Calculated properties

[one-shot HSE06 on r²SCAN+rVV10 orbitals and geometries] polar o-phase (Pca21) Hf0.5Zr0.5O2 (001) film with 6 layers of metal ions and vacuum on both sides, polar axis c, Hf and Zr in alternate planes, at -1.5% biaxial strain, bare, faces named by its polarization as cut (remark: not checked against measurements): energy of the equally strained parent crystal relative to the unstrained bulk monoclinic (P21/c) phase = 88.9 meV per cation